With r2SCAN+rVV10, we obtain for a neutral manganese vacancy (VMn) in Mn1 O1 (space group R-3m) (28-atom host supercell) a net spin moment of the cell of 3 μB and a largest spin moment on one atom of 4.175 μB. With PBE+D3(BJ), we obtain for a sheet of Pt2SSe3 (space group C2/m) (1 layer) an electron affinity of 4.48 eV. Calculations on arsenic incorporated on the silicon sublattice (AsSi) in ordered Ta₃Ge₀.₅Si₀.₅ (space group Pm-3) (1 of 4 replaced) with r²SCAN yield a substitution energy of 0.26 eV. With PBE, we obtain for Ir1 O4 Pt1 (space group P-42₁m) (remark: without LO-TO splitting) a highest zone-center phonon of 728 cm-1. Calculations on Al2 As7 Ga6 P1 (space group Cm) with GFN1-xTB (tight binding) yield a shear modulus (Hill average) of 29.31 GPa, a Young's modulus (Hill average) of 74.94 GPa, a highest zone-centre vibration of the computed cell of 341.1 cm⁻¹, an energy of mixing from Ga8PAs7 and Al8PAs7 in the Cm structure of -21.85 meV/atom, a Poisson's ratio (Hill average) of 0.279 and a Vickers hardness (empirical estimate) of 4.425 GPa. With r²SCAN, we obtain for Al1 As3 In2 (space group I-4m2) a volume of 26.5 Å³/atom. With PBEsol, we obtain for Mn4Fe8CoNi3 (space group I4mm) a magnetic moment of 1.92 μB/atom. With RPBE, we obtain for a neutral carbon interstitial defect (Cᵢ) in ordered W₀.₂₅Mo₀.₇₅N (space group P-3m1) (32-atom host supercell) a density of states within about 0.4 eV of the Fermi level of 0.388 states/eV per atom.